Calculated properties

Compound & Symmetry & System & Theory & Remark & γ_surf [J/m²] \\
\hline
Fe3Se4S2 & Pm, #6 & (11-2) surface plane, treated as non-magnetic & r2SCAN meta-GGA & - & 0.83 \\
Sc5MgIn3 & P63/mcm & (0001) surface & r2SCAN meta-GGA & - & 1.30 \\
Nb-Pd compound NbPd7 & I4/mmm, #139 & (001) surface plane & r2SCAN meta-GGA & - & 1.62 \\
cadmium manganese tin oxide CdMn2SnO6 & R3, #146 & (10-17) surface plane & r2SCAN meta-GGA & may be polar & 1.02 \\
ZrNb5C4 & C2/m & (001) surface & r2SCAN meta-GGA & - & 2.72 \\
scandium titanium iridium boride Sc2TiIr5B2 & P4/mbm, #127 & (101) surface plane & r2SCAN meta-GGA & - & 2.59 \\
lithium manganese titanium oxide LiMnTiO4 & C2/c, #15 & (010) surface plane & r2SCAN meta-GGA & - & 0.88 \\
sodium erbium titanium oxide NaErTi2O6 & Pmc21, #26 & (100) surface plane & r2SCAN+rVV10 & - & 1.26 \\
TlYP2Se6 & P21, #4 & (001) surface plane & r2SCAN meta-GGA & - & 0.14 \\
ScAsTe & Pnma & (101) surface & r2SCAN meta-GGA & - & 0.52 \\
Sc3Te2S2 & C2/m & (31-1) surface & r2SCAN+rVV10 & - & 0.52 \\
AgCuHgGeTe4 & I-4, #82 & (123) surface plane & r2SCAN meta-GGA & - & 0.34 \\
AsTeSe3 & P21/m & (001) surface & r2SCAN+rVV10 & perhaps lowered by a distortion & 0.11 \\
Ac-Hg compound AcHg6 & P4/mmm, #123 & (102) surface plane & r2SCAN meta-GGA & perhaps lowered by a distortion & 0.50 \\
CsIOF4 & Pnma, #62 & (001) surface plane & r2SCAN+rVV10 & - & 0.15 \\
LaBiO2I2 & P4mm, #99 & (001) surface plane & r2SCAN+D4 & - & 0.12 \\